Simulation summary

When a Si atom (bonded to 3 H and N, and to 2 Mo of the surface) of intact adsorbed SiH3(NEt2) on clean Mo(110) (surface coverage 0.89 nm⁻²) is calculated with PBEsol ΔSCF on r²SCAN+rVV10 geometries (remark: not checked against measurements; at best metastable, as a reacted form is lower), the core-level Si 2p3/2 binding-energy shift (relative to Si bonded to 3 H and N in gaseous SiH3(NEt2), after adding the adsorbate-free surface's work function) is -1.45 eV.
We ran rev-vdW-DF2 on SiHCl3* dissociation into SiCl3* and H* on Si-terminated NiSi2(111) with 8.7 preadsorbed Cl atoms per nm² (1.15 nm² of surface per periodic cell) (remark: this method missed its lab check on clean surfaces' barriers; the barrier may be too high, as the path starts above the reactants' lowest state; the surface itself rearranges; the layer rearranges into a higher form than its reference, and a lower one may exist) and found that its energy of the transition state relative to the gas-phase reactant is 2.31 eV.
We ran harmonic transition-state theory on rev-vdW-DF2 on the reaction Ti(HN(CH3)2)CpN* → TiCpN* + HN(CH3)2* on N/Ti-terminated TiN(100) (remark: this method missed its lab check on barriers) and found that its log10 of the forward rate constant in s⁻¹ (200 °C) is 1.7, its log10 of the forward rate constant in s⁻¹ (300 °C) is 3.6 and its log10 of the forward rate constant in s⁻¹ (400 °C) is 5.0.
When an O vacancy near the interface of orthorhombic HfO2(100) on amorphous SiO2 (1.8 Å into the orthorhombic HfO2 from interface 1, at a site bonded to 3 Hf) is calculated with r2SCAN (remark: one site in one model; shallow levels aren't counted; the defect moves or rebonds away from this site), the stable charge with the Fermi level at the VBM of orthorhombic HfO2 is 2 e and the stable charge with the Fermi level at the CBM of orthorhombic HfO2 is -2 e.
We ran r²SCAN+rVV10 on Ca and Si co-doped wurtzite GaN (16.7% and 16.7% of cation sites, respectively) ((0001) growth plane, 0% biaxial strain, one quasi-random Ga32Ca8Si8N48 simulation cell, free of domain walls) (remark: not checked against measurements) and found that its piezoelectric constant e33 is 0.74 C/m², its piezoelectric constant e31 is -0.47 C/m², its piezoelectric constant e15 is -0.32 C/m² and its piezoelectric constant e31,f of a clamped film is -0.72 C/m².
When He trapped at a vacancy of V in VSi2 [P6222] (He next to 10 Si and 4 V) is calculated with r²SCAN+rVV10 on rescaled r²SCAN geometries (remark: not checked against measurements), the binding energy of interstitial He to the vacancy (positive if they attract, without zero-point energy) is 3.79 eV and the binding energy of interstitial He to the vacancy (positive if they attract, with zero-point energy from r2SCAN) is 3.80 eV.
We ran LAK on r²SCAN geometries on an O atom (bonded to 2 Ga and 1 Zn; 2.87 Å from the defect) at interstitial H (charge -1; as H on metal; nearest metals Zn at 1.6 Å, Ga at 1.9 Å, Ga at 2.9 Å, Ga at 2.9 Å and Ga at 3.0 Å) in a-GaZnO (Ga:Zn = 2:1) (remark: such values missed their lab check; a learned potential made the glass; usually not the lowest form at this charge) and found that its quadrupole coupling C_Q of ¹⁷O is 4.53 MHz.
When the etch step (*C)3Si• + HF(g) → (*C)3SiF + H(g) (the dangling bond taking F from HF) on SiC (4H polytype, (0001) surface, each top Si singly H-terminated) (computational cell spanning 0.98 nm² in the surface plane) is calculated with transition-state theory on HSE06-D3(BJ)//r²SCAN+rVV10 (remark: this method missed its lab check on barriers; a lower path may exist; on the hexagonally stacked one of this polytype's two terraces; semilocal DFT tends to lower or remove radicals' barriers), the log10 of the rate of crossing the barrier in s⁻¹ (from the gas at 1 Torr, per free site, 25 °C) is -9.2, the log10 of the rate of crossing the barrier in s⁻¹ (from the gas at 1 Torr, per free site, 250 °C) is -3.8, the log10 of the rate of crossing the barrier in s⁻¹ (from the gas at 1 Torr, per free site, 600 °C) is -0.7, the log10 of the rate constant of crossing the barrier in s⁻¹ (from the adsorbed state, 25 °C) is -3.6 and the log10 of the rate constant of crossing the barrier in s⁻¹ (from the adsorbed state, 250 °C) is 3.0.
When HfI* -> Hf* + I* on Hf/N-terminated HfN (100) is calculated with rev-vdW-DF2 (remark: this method missed its lab check; the top lies below the separated reactants or products), the activation barrier from the adsorbed reactant is 0.48 eV.
We ran PBEsol on r²SCAN geometries on an Rh atom inserted into amorphous W39Si23N38 (initially placed in the largest voids and relaxed, averaged over sites) (remark: not checked against measurements; a learned potential made the glass; an estimate, as the glass settled further at some sites; the glass settled further at some sites) and found that its solution energy (against bulk Rh) is -0.28 eV.
When the reaction O-H* + AlMe3 → O-AlMe2* + CH4 (first ligand exchange) on hydroxylated (110) face of rutile SnO2 with 4.7 terminal OH and 4.7 bridging OH per nm² (cell cross-section 1.29 nm² parallel to the surface) is calculated with transition-state theory on HSE06-D3(BJ)//r²SCAN+rVV10 (remark: r2SCAN+rVV10 missed its lab check on barriers; other bonds change too; sensitive to the slab's thickness), the log10 of the rate constant of crossing the barrier in s⁻¹ (from the adsorbed state, 100 °C) is 11.9.
We ran RPBE on diffusion of the pair of substitutional Cl and a vacancy on Ni sites along the Σ9 (221)[1-10] symmetric tilt grain boundary in CsCl-type NiAl (remark: not checked against measurements; the defect's lowest form includes an antisite, and might come apart) and found that its segregation energy from the same defect in bulk NiAl (negative if bound) is -1.36 eV.
We ran HSE06 on r²SCAN+rVV10 geometries on 2H-WSe2 (space group P63/mmc) doped with 2.0×10²¹ cm⁻³ bromine occupying 6.25% of the selenium sites (layered bulk, neutral dopants in a periodic supercell, undoped r2SCAN+rVV10 lattice parameters, without SOC) (remark: not checked against measurements) and found that its number of free electrons per dopant is 1 and its calculated band gap of the undoped host is 1.496 eV.
When a pair made of a niobium atom occupying a zirconium lattice site and a silicon atom occupying a zirconium lattice site in monoclinic ZrO2 (charge 0, C1 symmetry, atom: the defect's Si, with 4 O as neighbours) is calculated with r2SCAN, the on-site force constant (stiffest axis, with all other atoms held) is 41.6 eV/Å², the on-site force constant (middle axis, with all other atoms held) is 38.1 eV/Å² and the on-site force constant (softest axis, with all other atoms held) is 25.9 eV/Å².
We ran HSE06 (partly with r²SCAN force constants) + T-matrix and Boltzmann transport on Mg on C's site in C [Fd-3m] (neutral, 2 unpaired electrons, 1e20 defects/cm³) (remark: the same calculation in r2SCAN missed its lab check; leaves out scattering by the defect's spin or reorientation; rough, as its spin state depends on the k-points; rough, as a distortion around the defect is nearly unstable) and found that its lattice thermal conductivity at 200 K is 405 W/(m K), its lattice thermal conductivity at 400 K is 316 W/(m K) and its lattice thermal conductivity at 600 K is 318 W/(m K).
When silver segregated at the Ru(0001)∥Ta-terminated WC-type TaN(0001) coincidence interface (substituting at the Ru site of greatest compression, areal density one solute per 1.01 nm², 16:13 cell matching, rotation angle 13.9°, TaN in-plane strains of 2.2% and 2.2%) is calculated with r2SCAN (remark: not checked against measurements; an idealized interface, with no sites tried inside the TaN), the segregation energy from a substitutional site in bulk Ru (negative if bound) is 0.06 eV.
When vanadium (V, which isn't a vacancy) on B's site in BN [F-43m] (charge -1, spin 3/2, about C3v symmetry, nucleus: N with 3 B at 1.50 Å and 1 V at 1.85 Å, 1.85 Å from the atom with the most spin) is calculated with DD-PBE0 on HSE06 geometries, the isotropic ¹⁴N hyperfine coupling a is -1.99 MHz, the axial ¹⁴N hyperfine coupling b (A∥ = a + 2b) is 0.64 MHz, the quadrupole coupling eQVzz/h of ¹⁴N is -3.46 MHz and the net spin on the atom (in its Voronoi cell) is 0.047 electrons.
When the gas-phase abstraction MoH2(EtCp)2 + H → MoH2(cyclo[C(CH2CH2)CHCHCHCH])(EtCp) + H2 is calculated with ωB97M-V//ωB97X-D3(BJ) (remark: this method missed its lab check on transition metals' reaction enthalpies), the reaction enthalpy at 298 K is -6.5 kJ/mol, the Gibbs energy of reaction at 100 °C and 1 bar is -15.6 kJ/mol, the Gibbs energy of reaction at 200 °C and 1 bar is -18.4 kJ/mol, the Gibbs energy of reaction at 300 °C and 1 bar is -21.3 kJ/mol and the Gibbs energy of reaction at 400 °C and 1 bar is -24.4 kJ/mol.
When the gas-phase dissociation ScCp2(SH)⁻ → ScCp(SH)⁻ + Cp is calculated with ωB97M-V//ωB97X-D3(BJ) (remark: not checked against measurements; a ground state's spin is unsure), the dissociation energy at 0 K is 4.27 eV.
When an O atom (in C2H3O; bonded to C, and to 3 Ta of the surface) of reacted acetic acid (split into C2H3O (on Ta), O (on Ta) and H (on Ta)) on bare θ-TaN(0001), ending in Ta (surface coverage 1.12 nm⁻²) is calculated with r²SCAN on r²SCAN+rVV10 geometries (remark: the surface is metastable, as it has a lower form; other products may be lower), the Bader charge of O (ground state) is -1.20 e, the Bader charge of O (with the core hole, counting its charge) is -0.77 e and the adsorbate's gain of Bader electrons with the core hole (which overstates the charge transfer) is 0.66.
We ran ωB97M-V/SMD//B3LYP-D4 on the aqueous cleavage of the Si-O bond of SiF3-OSi(OH)3 (a cluster model of SiO2) by H2O2 (keeping its O-O bond) (3 further explicit waters, etchant at 1 mol/L, associative path) (remark: this method missed its lab check) and found that its electronic energy of the reactant complex relative to the separated reactants is -50.4 kJ/mol, its electronic energy of the first transition state relative to the separated reactants (Si-O forms and H transfer) is -39.1 kJ/mol, its electronic energy of the first intermediate relative to the separated reactants (adduct) is -48.5 kJ/mol, its electronic energy of the second transition state relative to the separated reactants (Si-O forms) is -17.2 kJ/mol, its electronic energy of the second intermediate relative to the separated reactants (adduct) is -34.4 kJ/mol and its electronic energy of the third transition state relative to the separated reactants (H transfer) is -19.1 kJ/mol.
When Ni substituting for Si at the vacancy-type Frank partial dislocation in Si [#227] (Burgers vector 1/3⟨111⟩, line along ⟨110⟩, fault plane (111), core structure: 5/7 ring, with every atom fourfold, one defect per 15.4 Å of line) is calculated with r2SCAN, the distance from Ni to its nearest atom (at the core, charge 0) is 2.18 Å, the Löwdin charge of Ni (at the core, charge 0) is 0.54 e, the distance of its best site from the core's centre (charge 0) is 1.0 Å and the excess Voronoi volume of its best site in the clean core (charge 0) is -5.0 %.
When RuSi [#221] (tensile axis ∥ [211], all other σij = 0) is calculated with r2SCAN, the true tensile stress (at 1% tensile strain) is 2.37 GPa, the true tensile stress (at 2.5% tensile strain) is 6.04 GPa and the true tensile stress (at 5% tensile strain) is 11.5 GPa.
We ran PBEsol ΔSCF on HSE06 geometries on an O atom (bonded to 3 Al at 1.78 to 1.83 Å; 2.5 Å from the defect's centre; 0.6 Å into the amorphous Al2O3 from the interface) at interstitial H (charge -1; 1.4 Å into the amorphous SiO2 from the interface) in a stack of bilayer of a-Al2O3 on top of a-SiO2 (remark: atoms' shifts narrowly missed their lab check; one small model of the interface) and found that its core-level O 1s binding-energy shift (relative to the same atom without the defect) is -0.89 eV, its initial-state part of the O 1s shift (relative to the same atom without the defect) is -0.81 eV and its final-state (screening) part of the O 1s shift (relative to the same atom without the defect) is -0.08 eV.